DFT results

interstitial Ca in amorphous Si3N4, Fermi level at mid-gap by r2SCAN+rVV10 on r2SCAN geometries (remark: not checked against measurements; a learned potential made the glass; no lower charge was tried; the guest binds to a flaw of the glass in some cells) -> thermodynamically stable charge state 0.00 e
isolated Zn atom dissolved in compacted a-SiO2, Fermi level at mid-gap by r2SCAN (remark: not checked against measurements; the glass is a bond-switching model; no lower charge was tried) -> thermodynamically stable charge state 0.00 e
extra Zn atom in organosilicate glass (SiCOH) with one methyl group to each Si, Fermi level at mid-gap by r2SCAN (remark: not checked against measurements; the glass is a bond-switching model; no lower charge was tried) -> thermodynamically stable charge state 0.00 e
indium phosphide (InP) (F-43m), C substituting for In at the P core of a 30° Shockley partial, Burgers vector 1/6⟨112⟩, line along ⟨110⟩, glide plane (111), core structure: glide set, with its core atoms paired along the line, one defect per 16.7 Å of line by HSE06 on r2SCAN geometries (remark: not checked against measurements) -> lowest-formation-energy charge state in the dislocation core, E_F at midgap 0.00 e, ground-state charge of the defect in bulk material away from the dislocation, E_F at the middle of the band gap 1 e, Fermi level above the bulk VBM at which the defect at the core changes between charge states 0 and -1 0.93 eV, Fermi level above the bulk VBM at which the defect in the bulk changes between charge states +1 and 0 1.07 eV, Fermi level above the bulk VBM at which the defect in the bulk changes between charge states 0 and -1 1.28 eV
gallium phosphide (GaP) (F-43m), substitutional As on the P site at the Ga core of the Lomer edge dislocation, Burgers vector 1/2⟨110⟩, line along ⟨110⟩, glide plane (001), core structure: 5/7 ring, one defect per 15.4 Å of line by HSE06 on r2SCAN geometries (remark: not checked against measurements; the crystal between the cell's cores is strongly sheared) -> lowest-formation-energy charge state in the dislocation core, E_F at midgap 0.00 e, ground-state charge of the defect in bulk material away from the dislocation, E_F at the middle of the band gap 0.00 e
GaN (P63mc), interstitial Li at the threading mixed (a+c) dislocation, Burgers vector 1/3⟨11-23⟩, line along [0001], glide plane (1-100), lowest core structure found, one defect per 10.4 Å of line by HSE06 on r2SCAN geometries (remark: not checked against measurements) -> lowest-formation-energy charge state in the dislocation core, E_F at midgap 1 e, ground-state charge of the defect in bulk material away from the dislocation, E_F at the middle of the band gap 1 e, Fermi level above the bulk VBM at which the defect at the core changes between charge states +1 and -1 2.11 eV
one Al atom dissolved in the fluorosilicate dielectric (SiOF) with 7% F, Fermi level at mid-gap by r2SCAN+rVV10 on r2SCAN geometries (remark: not checked against measurements; the glass is a bond-switching model) -> thermodynamically stable charge state 1 e
interstitial Ru in amorphous Zr2Al2O7, Fermi level at mid-gap by r2SCAN (remark: not checked against measurements; a learned potential made the glass) -> thermodynamically stable charge state 2 e
extra gallium atom in porous organosilicate glass (SiCOH) with a 2:3 methyl-to-Si ratio, Fermi level at mid-gap by r2SCAN (remark: not checked against measurements; the glass is a bond-switching model) -> thermodynamically stable charge state 1 e
borosilicate glass with 4 B per 15 Si and one extra Ru atom, Fermi level at mid-gap by PBEsol on r2SCAN geometries (remark: not checked against measurements; the glass is a bond-switching model) -> thermodynamically stable charge state 0.00 e
Si (Fd-3m), interstitial titanium atom at a 30° Shockley partial dislocation, Burgers vector 1/6⟨112⟩, line along ⟨110⟩, glide plane (111), core structure: glide set, with its core atoms paired along the line, one defect per 15.4 Å of line by HSE06 on r2SCAN geometries (remark: not checked against measurements) -> lowest-formation-energy charge state in the dislocation core, E_F at midgap 1 e, ground-state charge of the defect in bulk material away from the dislocation, E_F at the middle of the band gap 1 e, Fermi level above the bulk VBM at which the defect at the core changes between charge states +2 and +1 0.27 eV, Fermi level above the bulk VBM at which the defect at the core changes between charge states +1 and 0 0.99 eV, Fermi level above the bulk VBM at which the defect in the bulk changes between charge states +2 and +1 0.14 eV, Fermi level above the bulk VBM at which the defect in the bulk changes between charge states +1 and 0 1.07 eV
interstitial Ru in amorphous Zn2SiO4, Fermi level at mid-gap by PBEsol on r2SCAN geometries (remark: not checked against measurements; a learned potential made the glass) -> thermodynamically stable charge state 1 e
interstitial Ru in amorphous LaAlO3, Fermi level at mid-gap by DD-PBE0 on r2SCAN geometries (remark: not checked against measurements; a learned potential made the glass) -> thermodynamically stable charge state 2 e
one excess Zn atom in amorphous carbon hydrogenated to 36 at.% H, Fermi level at mid-gap by r2SCAN+rVV10 on r2SCAN geometries (remark: not checked against measurements; the glass is a bond-switching model; no lower charge was tried) -> thermodynamically stable charge state 0.00 e
interstitial Be in amorphous SiO2, Fermi level at mid-gap by HSE06 on r2SCAN geometries (remark: not checked against measurements; a learned potential made the glass; no lower charge was tried) -> thermodynamically stable charge state 0.00 e
Ge (Fd-3m), substitutional Sb on the Ge site at the 30° Shockley partial dislocation, Burgers vector 1/6⟨112⟩, line along ⟨110⟩, glide plane (111), core structure: glide set, with its core atoms paired along the line, one defect per 16.1 Å of line by HSE06 on r2SCAN geometries (remark: not checked against measurements; an electronic state is unsure) -> lowest-formation-energy charge state in the dislocation core, E_F at midgap 1 e, ground-state charge of the defect in bulk material away from the dislocation, E_F at the middle of the band gap 1 e
interstitial Zn in amorphous Al3O3N, Fermi level at mid-gap by PBEsol on r2SCAN geometries (remark: not checked against measurements; a learned potential made the glass) -> thermodynamically stable charge state 2 e
single La impurity atom in glassy SiO2 with 1 OH group to 6 Si, Fermi level at mid-gap by r2SCAN+rVV10 on r2SCAN geometries (remark: not checked against measurements; the glass is a bond-switching model) -> thermodynamically stable charge state 1 e
single Zn interstitial in amorphous SiOₓ, x = 1.5, Fermi level at mid-gap by r2SCAN (remark: not checked against measurements; the glass is a bond-switching model; no lower charge was tried) -> thermodynamically stable charge state 0.00 e
extra K atom in organosilicate glass (SiCOH) with one methyl group to each Si, Fermi level at mid-gap by DD-PBE0 on r2SCAN geometries (remark: not checked against measurements; the glass is a bond-switching model) -> thermodynamically stable charge state 1 e
interstitial Be in a-SiCN:H with 39 at.% H, Fermi level at mid-gap by r2SCAN (remark: not checked against measurements; the glass is a bond-switching model; no lower charge was tried) -> thermodynamically stable charge state 0.00 e
interstitial Mg in amorphous SiO2, Fermi level at mid-gap by DD-PBE0 on r2SCAN geometries (remark: not checked against measurements; a learned potential made the glass) -> thermodynamically stable charge state 2 e
an extra K atom in amorphous SiBCN with 8% H, Fermi level at mid-gap by DD-PBE0 on r2SCAN geometries (remark: not checked against measurements; the glass is a bond-switching model; the guest binds to a flaw of the glass in some cells) -> thermodynamically stable charge state 1 e
amorphous BN (sp²-bonded) containing one interstitial Ca atom, Fermi level at mid-gap by PBEsol on r2SCAN geometries (remark: not checked against measurements; the glass is a bond-switching model; no lower charge was tried; the guest binds to a flaw of the glass in some cells) -> thermodynamically stable charge state 0.00 e